* quartz (SiO₂) [P3₂21], aluminum atom occupying a silicon lattice site next to a carbon atom occupying a silicon lattice site (AlSi–CSi), charge +1, spin 1, about C1 symmetry, nucleus: O with 1 Si at 1.61 Å and 1 Al at 1.69 Å, 3.37 Å from the atom with the most spin: PBEsol on HSE06 geometries ¹⁷O A_iso -4.71 MHz, b(¹⁷O) in A∥ = a + 2b -9.48 MHz, eQV_zz/h at the ¹⁷O nucleus -2.91 MHz, net unpaired spin inside the atomic Voronoi polyhedron 0.132 electrons